Computed values

When (benzene)(1,3-cyclohexadiene)ruthenium adsorbed on a full inhibitor layer of bis(dimethylamino)dimethylsilane (bound by SiMe2(NMe2)2 + H* → SiC4H12N* + C2H7N; 2.1 per nm²) on amorphous SiO2 with 4.1 OH per nm² (1.45 nm² cell, gas at 10 Pa) is calculated with transition-state theory on HSE06-D3(BJ)//r2SCAN+rVV10 (remark: not checked against measurements; one patch of a glass that a learned potential made; the slab has a lower form; with estimated vibrations), the common logarithm of the fraction of sites occupied by the intact molecule at equilibrium at 250 °C, disregarding reactions is -7.2.

We ran r2SCAN+rVV10 with HSE06 band edges on Au_In in zinc blende indium phosphide (No. 216) and found that its zero-phonon energy for electron capture at a centre of charge 0 is 0.86 eV.

When Fe_Si in sinoite (disilicon dinitride oxide) (charge -1, spin 5/2, about C1 symmetry, nucleus: O with 1 Si at 1.58 Å and 1 Fe at 1.82 Å, 1.82 Å from the atom with the most spin) is calculated with PBEsol on HSE06 geometries, the isotropic ¹⁷O hyperfine constant A_iso is -13.4 MHz, the ¹⁷O dipolar hyperfine coupling T (A∥ = a_iso + 2T) is -1.61 MHz, the ¹⁷O quadrupole coupling constant is -2.66 MHz and the site spin magnetisation (Voronoi-cell integration) is 0.217 electrons.

When the asymmetric Σ3 [1-10] tilt boundary joining the (110) and (114) planes of two body-centred cubic tantalum grains is calculated with PBEsol (remark: not checked against measurements; may depend on the cell's size), the ideal work of separation is 4.43 J/m².

When the reaction BH2* → BH* + H* (decomposition of an adsorbed fragment; the group's H moves to a surface C atom that is bonded to its site) at two bonded surface atoms (Si-BH2 and bare C) on 4H-SiC (11-20) surface with the remaining sites H-covered (A = 1.07 nm² per surface cell) is calculated with r2SCAN+rVV10 (remark: this method missed its lab check on barriers; other bonds change too; the surface rearranged as it relaxed), the activation energy relative to the initial point of the path is 1.92 eV and the barrier for the reverse reaction is 1.04 eV.

We ran r2SCAN on ZnO (wurtzite), Sr content 16.7% of cation sites (fully relaxed, single Zn40Sr8O48 SQS) (remark: not checked against measurements) and found that its static dielectric constant perpendicular to c at fixed strain is 9.16 and its static relative permittivity εr along c at constant strain is 10.36.

When a Cl atom (bonded to Sn; accepting 2 H bonds from N; one of 4 alike) of intact adsorbed SnCl4 on β-Si3N4 (0001) facet functionalized with NH2 at 6.0/nm² and NH at 6.0/nm² (adsorbed at an areal density of 0.67/nm²) is calculated with r2SCAN+rVV10, the Cl–Sn bond length is 2.40 Å, the minimum H···A hydrogen-bond distance with this atom as acceptor A and N as donor is 2.49 Å and the height h above the top non-H atom of the adsorbate-free slab is 2.1 Å.

We ran scalar-relativistic LDA on a two-atom system of uncharged Rh and Pt in free space (lowest-energy electronic solution found, head-on encounter, energy as ECM) (remark: not checked against measurements) and found that its turning-point distance for a collision energy of 300 eV is 0.964 Å, its turning-point distance for a collision energy of 1000 eV is 0.735 Å and its turning-point distance for a collision energy of 3000 eV is 0.541 Å.

We ran PBEsol on anion-substituted wurtzite Al0.67Sc0.33N with 4.17 C and 4.17 O atoms per 100 anion sites (fully relaxed, single Al32Sc16C2N44O2 SQS) and found that its static dielectric constant perpendicular to c at fixed strain is 10.16 and its static relative permittivity εr along c at constant strain is 15.25.

When a Zn atom (bonded to 4 O; 3.52 Å from the defect) at an O vacancy (charge +2; the missing O was bonded to 2 In and 2 Zn; nearest metals Zn at 2.2 Å, In at 2.4 Å, In at 2.4 Å, Ga at 3.0 Å and Zn at 3.5 Å) in amorphous form of InGaZnO4 is calculated with r2SCAN (remark: not checked against measurements; a learned potential made the glass; includes a lasting rearrangement of the glass; without the cell's charged background, about 0.2 eV higher per unit of positive charge; with the core hole its sign may differ), the Zn 1s binding energy shift without final-state effects, relative to the Zn average in the defect-free film is -0.22 eV and the initial-state Zn 1s core-level shift (CLS) from the same atom's binding energy in the pristine structure is -0.15 eV.

When gaseous SnH3(NMe2) (name: (dimethylamido)trihydridotin) is calculated with ωB97M-V without VV10//ωB97X-D3(BJ) (remark: not checked against measurements), the electronic contribution to the mean static polarizability is 11.5 Å³.

When one Ne atom in porous OSG (SiCOH) network of composition Si27C18O45H54 with three Si atoms for every two methyl groups (at the bottleneck of one simulation cell, centered 2.93 Å from the nearest atom of the unperturbed glass, shortest guest–host contact Ne···H 2.93 Å) is calculated with rev-vdW-DF2 on r2SCAN+rVV10 geometries (remark: not checked against measurements; the glass is a bond-switching model; what the saddle joins is unconfirmed; a lower path may be missing), the overall permeation barrier along the optimal minimum-energy path (MEP) through the glass, referenced to the isolated gas species is -0.04 eV and the overall diffusion barrier along the optimal minimum-energy path (MEP) through the glass, referenced to the lowest-energy site is 0.04 eV.

When the reaction HfCl4 → HfCl3* + Cl* (dissociative adsorption) on adsorbate-free amorphous Al2O3 (in-plane supercell area of 1.11 nm²) is calculated with transition-state theory on RPBE//r2SCAN+rVV10 (remark: r2SCAN+rVV10 missed its lab check on barriers; one patch of a glass that a learned potential made), the log10 of the first-order rate constant in s⁻¹ for barrier crossing from the adsorbed state at 100 °C is 10.3, the log10 of the first-order rate constant in s⁻¹ for barrier crossing from the adsorbed state at 200 °C is 10.7, the log10 of the first-order rate constant in s⁻¹ for barrier crossing from the adsorbed state at 300 °C is 11.0 and the log10 of the first-order rate constant in s⁻¹ for barrier crossing from the adsorbed state at 400 °C is 11.1.

When the reaction CH3CH(CH3)NC(CH3)O* + O* → CH3C(CH3)NC(CH3)O* + OH* on Cu(111) is calculated with harmonic transition-state theory on r2SCAN+rVV10//rev-vdW-DF2 (remark: the same calculation in rev-vdW-DF2 missed its lab check on barriers), the log10 of the forward rate constant in s⁻¹ at 200 °C, per site at unit coverages is 2.4, the log10 of the forward rate constant in s⁻¹ at 300 °C, per site at unit coverages is 4.3, the log10 of the forward rate constant in s⁻¹ at 400 °C, per site at unit coverages is 5.6 and the log10 kb (s⁻¹ per site, unit coverages) at 300 °C is 6.3.

When V_O defect in the interface region of Al2O3 on Al0.25Ga0.75N(0001) (2.7 Å into amorphous Al2O3 from interface 1 (Ga face, (0001), of Al0.25Ga0.75N), site bonded to 4 Al) is calculated with HISS (remark: one site in one model; shallow levels aren't counted; includes a wider rearrangement of the stack; a lower structure may be missing), the stable defect charge at EF − EV = 0, with EV that of Al0.25Ga0.75N is 2 e and the equilibrium charge state with EF at the conduction band edge of Al0.25Ga0.75N is 0.00 e.

We ran r2SCAN+rVV10 on rescaled rev-vdW-DF2 geometries on Cu_Si in WSi2(112) (tetragonal phase, Si termination, depth 4.4 Å) (remark: the same calculation in rev-vdW-DF2 missed its lab check on pure metals) and found that its substitution energy of Cu for Si relative to bulk Cu and bulk Si is 1.61 eV.

We ran B2GP-PLYP-D3(BJ)//ωB97X-D3(BJ) on the gas-phase dissociation WCp(NO) → W(NO) + Cp (remark: not checked against measurements; a ground state's spin is unsure) and found that its D_0 is 4.57 eV.

When the reaction SiH2Cl2* → SiH2Cl* + Cl* on Si-terminated C54-TiSi2(111) precovered with 8.8 Si per nm² (1.36 nm² cell) is calculated with optB88-vdW//rev-vdW-DF2 (remark: not checked against measurements), the reaction energy E_rxn, non-interacting separate adsorbates is -0.36 eV.

When zinc blende Al0.67Sc0.33N with Si on 18.8% of the cation sites and compensating vacancies on 6.25% of the cation sites (stress-free, one quasi-random Al20Sc16Si9N48 cell) is calculated with r2SCAN (remark: not checked against measurements), the E − Ewz is 90.1 meV per formula unit.

We ran r2SCAN on cubic germanium (Ge) (No. 227) (stretched along [211], otherwise unconstrained) and found that its length of the most stretched Ge–Ge bond at 0% tensile strain is 2.460 Å, its length of the most stretched Ge–Ge bond at 1% tensile strain is 2.473 Å, its length of the most stretched Ge–Ge bond at 2.5% tensile strain is 2.493 Å, its length of the most stretched Ge–Ge bond at 5% tensile strain is 2.528 Å, its length of the most stretched Ge–Ge bond at 7.5% tensile strain is 2.568 Å and its length of the most stretched Ge–Ge bond at 10% tensile strain is 2.611 Å.

We ran HSE06 on a Si dangling bond back-bonded to three Si atoms near the SiO2/Si(001) interface (0.7 Å into the Si from interface 2, total charge +1, reaction: Si-H + H on an anion → bare Si + H2) (remark: one path at one site in one model; an end point may not be fully relaxed; the reactants have a lower arrangement; this method missed its lab check) and found that its forward energy barrier is 0.39 eV and its energy change of the reaction (products minus reactants) is 0.08 eV.

When gaseous SnF(NH2) (name: amidofluorotin) is calculated with r2SCAN-D4//ωB97X-D3(BJ) (remark: not checked against measurements), the ionization energy without geometry relaxation is 9.69 eV, the IE_ad is 8.98 eV, the vertical electron affinity is 0.31 eV, the electron affinity E(optimized neutral) − E(optimized anion) is 0.62 eV and the anion vertical electron detachment energy (VEDE) is 1.17 eV.

When N at a vacancy trap site in cubic iron (Fe) (No. 229) (FM state, N 5-fold coordinated to Fe) is calculated with r2SCAN on rescaled RPBE geometries (remark: not checked against measurements; this functional tends to overestimate metals' moments), the ZPE-uncorrected E_bind(N_i–vacancy) with attraction taken as positive is 0.38 eV and the energy released on trapping interstitial nitrogen at the vacancy (positive if exothermic, with RPBE zero-point correction) is 0.38 eV.

When the reaction B-O + HF → B-F + H-O of one molecule with one B-O bond in borophosphosilicate glass (Si28B6P4O75, B:P:Si = 3:2:14) (single site picked for low TS energy, d(B–O) = 1.37 Å, attacked B coordination 3 O, leaving O coordination 1 B + 1 Si, ∠B–O–Si = 127°) is calculated with rev-vdW-DF2 on r2SCAN+rVV10 geometries (remark: the same calculation in r2SCAN+rVV10 missed its lab check on reaction energies; the glass is a bond-switching model), the reaction energy relative to the gas-phase molecule and the pristine glass (negative = exothermic) is -0.44 eV.

When the reactant complex of the gas-phase reaction MoH2Cp2 + Si(OH)(NH2)3 → MoH(OSi(NH2)3)Cp2 + H2 (singlet; second reactant: a molecular model of a silanol on nitride; surface modeled: silicon nitride) is calculated with PBE0-D3(BJ)//ωB97X-D3(BJ) (remark: not checked against measurements), the 298 K enthalpy referenced to the isolated reactants is -38.4 kJ mol⁻¹.

We ran r2SCAN on RuAl (Pm-3m) (under a constant hydrostatic tension of 2 GPa, in tension along [111], other stresses relaxed, stress and strain counted from the hydrostatic state) (remark: not checked against measurements; run without spin, though a magnetic state lies lower at the highest stress; in r2SCAN an instability sets in before the peak) and found that its ideal tensile strength (ITS, first local maximum in true stress) is 23.7 GPa and its ε_eng at peak tensile stress is 17.5 %.

When the production of O2CH⁻ plus ZrCl3 by dissociative attachment of a free electron to vapor-phase ZrCl3(O2CH) is calculated with B2GP-PLYP-D3(BJ)//ωB97X-D3(BJ) (remark: not checked against measurements), the 0 K thermochemical limit for the reaction is 1.87 eV.

We ran r2SCAN+rVV10 on layered hexagonal AlN co-doped with 12.5 cat% Ca and 12.5 cat% Si, held flat (fully relaxed, single Al36Ca6Si6N48 SQS) (remark: not checked against measurements) and found that its lattice constant a is 3.357 Å and its c lattice parameter is 4.227 Å.

When 3C-SiC:Ga (F-43m, [Ga] = 1.8×10²¹ cm⁻³, 3.7% of C sites) (non-SOC calculation, ordered array of neutral impurities, host at its undoped r2SCAN lattice constants) is calculated with LAK on r2SCAN geometries (remark: not checked against measurements; one dopant per cell can't show mixed charge states), the number of itinerant carriers in the host bands per dopant is 0.00.

When a surface O atom (bonded to 3 Ti, and to Hf of the adsorbate; 1.1 Å below the adsorbate-free surface's top heavy atom) beside the adsorbed product of the step HfCl4 → HfCl3* + Cl* on clean rutile TiO2(110) (adsorbed at an areal density of 0.87/nm²) is calculated with r2SCAN ΔSCF on r2SCAN+rVV10 geometries (remark: its lab check passed, but had no case like this; the product may have lower forms), the O 1s binding energy (referenced to the vacuum level of the adsorbate-free surface, calibrated to one measured line) is 536.23 eV, the O 1s CLS relative to the substrate component is 0.18 eV, the initial-state component of the O 1s binding energy shift with respect to the substrate line is 0.03 eV and the relaxation contribution to the O 1s chemical shift with respect to the substrate peak is 0.15 eV.

When the gas-phase dissociative ionization e⁻ + In(MeCp)Me2 → InMe2⁺ + MeCp + 2 e⁻ is calculated with ωB97M-V//ωB97X-D3(BJ) (remark: not checked against measurements), the 0 K thermochemical limit for the reaction is 8.32 eV.

We ran r2SCAN on beryllium-doped InAs (F-43m) with a dopant concentration of 2.8×10²⁰ atoms/cm³ (1.56% of the indium replaced) (periodically repeated neutral impurity, at the pure host's r2SCAN+rVV10 lattice constants, SOC not included) (remark: the same calculation in HSE06 missed its lab check) and found that its theoretical change in Eg on adding as many holes to the undoped host in jellium is 0.005 eV, its absorption-edge upshift ΔE (undoped host + jellium, same hole concentration p) is 0.252 eV, its Drude effective mass of the pure host with as many valence-band holes on a homogeneous negative background is 0.470 m₀ and its unscreened plasma energy of the pristine host with as many holes and a uniform compensating background charge is 0.903 eV.